According to HSE, interstitial H near the interface of HfO2 on Ge(001) (0.2 Å into the Ge from interface 1, the upper (001) face of Ge against HfO2, bonded to 1 O at charge +1, bonded to 1 O at charge -1) (remark: one site in one model; its rebonding leaves an atom further out short of a bond; this method missed its lab check) has an isotropic Ge-73 hyperfine coupling of the atom with the most spin (charge state 0) of -210.1 MHz.